Calculated properties

1. the gas-phase reaction [PbF2]2 → 2 PbF2: a collision-limit estimate on PBE0-D3(BJ) (remark: not checked against measurements) upper-limit estimate of log10(k∞ / s⁻¹) at T = 200 °C -0.3, upper-limit estimate of log10(k∞ / s⁻¹) at T = 300 °C 2.9, upper-limit estimate of log10(k∞ / s⁻¹) at T = 400 °C 5.2